Computed values

According to ωB97X-D3(BJ), the gas-phase silylation reaction CrO2Cl2 + SiH4 → CrO2(SiH3)Cl + HCl has a length of the reacting Cr–Cl bond in the first reactant of 2.11 angstrom, a Cr-Cl Mayer BO (reacting bond, reactant 1) of 1.05, a q(Cr) (Hirshfeld, reactant 1) of 0.70 e, a r(H-Si) for the reacting bond of reactant 2 of 1.48 angstrom and a Mayer bond index for the H-Si bond that reacts in the second reactant of 0.96. According to ωB97X-D3(BJ), the CrO2Cl2 + Si2H6 → CrO2(SiH3)Cl + SiH3Cl silylation transition state in the gas phase (singlet path) has a length of the breaking Cr–Cl bond of 2.28 angstrom, a MBO of the breaking Cr–Cl bond of 0.77, an interatomic distance of the Si–Si bond undergoing cleavage of 2.55 angstrom, a Si-Si Mayer bond order (breaking bond) of 0.45, a r(Cr–Si) for the bond being formed of 2.61 angstrom and a Mayer bond index for the forming Cr-Si bond of 0.54.